* LaPrH2Cl4 in P-6m2: HSE (remark: 4f levels left out) calculated E_g (direct) 5.42 eV
* Ca2La2CuTi3O12 in P4/mmm: HSE calculated E_g (direct) 2.94 eV
* Na4Si2S5 in P-1: HSE calculated E_g (direct) 4.23 eV, calculated SOC-corrected band gap 4.20 eV
* NaInSeS in I212121: HSE calculated E_g (direct) 2.67 eV, calculated SOC-corrected band gap 2.65 eV
* lithium barium aluminum arsenide LiBaAlAs2 in C2/m: HSE calculated E_g (direct) 1.39 eV, calculated SOC-corrected band gap 1.23 eV
* europium zirconium fluoride EuZrF7 in P21: r²SCAN calculated E_g (direct) 0.90 eV
* Ba2BiScTi2O9 in Cmmm: HSE calculated E_g (direct) 3.79 eV, calculated SOC-corrected band gap 2.72 eV, calculated spin-orbit-corrected direct band-gap energy 3.16 eV
* potassium silver vanadium selenide KAg3VSe4 in P-43m: HSE calculated E_g (direct) 1.61 eV
* lithium cadmium gallium sulfide LiCd2GaS4 in I-42m: HSE calculated E_g (direct) 3.07 eV, calculated SOC-corrected band gap 3.05 eV
* C8H13N2O5P in Pc: HSE calculated E_g (direct) 4.76 eV, calculated SOC-corrected band gap 4.41 eV
* niobium(IV) sulfide in Cmcm: r2SCAN+rVV10 calculated E_g (direct) 0.24 eV
* cesium potassium neptunium sulfide CsK2Np3S8 in Pc: HSE calculated E_g (direct) 1.43 eV
* RbAlBP2O8(OH) in P21/c: HSE calculated E_g (direct) 7.24 eV, calculated SOC-corrected band gap 7.24 eV
* strontium nitride fluoride in Fd-3m: GW (G0W0 from r2SCAN) calculated E_g (direct) 2.85 eV, QP renormalization factor Z_VBM 0.73, quasiparticle residue at the bottom of the conduction band 0.82, calculated SOC-corrected band gap 2.83 eV, calculated spin-orbit-corrected direct band-gap energy 2.84 eV
* Rb6OBr4 in R-3c: HSE calculated E_g (direct) 2.86 eV, calculated SOC-corrected band gap 2.86 eV
* LiTl4I5 in R-3m: r2SCAN+rVV10 calculated E_g (direct) 2.46 eV, calculated SOC-corrected band gap 1.57 eV
* MoP2O7 in P21/c: HSE calculated E_g (direct) 2.05 eV
* TlCaO2Br in P21/m: HSE calculated E_g (direct) 3.33 eV, calculated SOC-corrected band gap 2.81 eV, calculated spin-orbit-corrected direct band-gap energy 3.32 eV
* barium lanthanum indium selenide Ba2LaInSe4 in P2/m: HSE calculated E_g (direct) 1.19 eV, calculated SOC-corrected band gap 0.51 eV
* NaAu(NO3)4 in P21/c: r²SCAN calculated E_g (direct) 2.65 eV, calculated SOC-corrected band gap 2.67 eV
* C7H5I2O2Re in C2/m: HSE calculated E_g (direct) 2.95 eV, calculated SOC-corrected band gap 2.78 eV, calculated spin-orbit-corrected direct band-gap energy 2.84 eV
* rubidium radium nickel fluoride RbRa2Ni2F9 in R3m: HSE calculated E_g (direct) 6.39 eV, calculated SOC-corrected band gap 6.34 eV
* C12H16Br4CuN2 in P-1: HSE calculated E_g (direct) 2.28 eV
* Cs(NH3)NH2 in Pnma: HSE calculated E_g (direct) 3.95 eV, calculated SOC-corrected band gap 3.93 eV